Task: estimate the DFT-r2SCAN result for a regular Si-N bond near the interface of nitrided SiO2 on the polar faces of 4H-SiC (0.3 Å into the amorphous SiO2 from interface 1, the Si face, (0001), of 4H-SiC against nitrided SiO2, total charge 0, reaction: Si-N + NH3 → Si-NH2 + H-N) (remark: one path at one site in one model; not checked against measurements).
Answer: reaction energy (final less initial state) 2.20 eV